Simulation summary

When Hf at the Sb position in Rb3SbF6 [R3] (site fraction 1/4) is calculated with PBEsol, the substitution energy is -4.07 eV.

We ran PET-OMat-S (machine-learned potential) on Co substituting for Ir in TiIrCuAl [F-43m] (1 in 8) and found that its substitution energy is 1.04 eV.

When As at the Nb position in D022 NbAl3 [I4/mmm] (site fraction 1/9) is calculated with HSE06, the substitution energy is 3.72 eV.

We ran r²SCAN+rVV10 on Cd at the Zn position (next to 8 Sc and 6 Zn) in Sc5FeZn4 intermetallic [P4/mmm] (site fraction 1/16) and found that its substitution energy is 0.32 eV.